DFT results

B at the coincidence boundary between Mo (110) and TiN (001), most stable site, one solute atom per 0.84 nm², matched at 12:10 surface cells, rotated by 26.2°, TiN strained by -1.9% and -4.1%; r²SCAN (remark: an idealized interface, with no sites tried inside the TiN); r_min(B–Mo) measured from the solute: 2.29 Å; r_min(B–Ti) measured from the solute: 2.43 Å; net atomic charge of the B solute (Bader): -1.20 e; atomic volume of the B solute (Voronoi): 11.0 Å3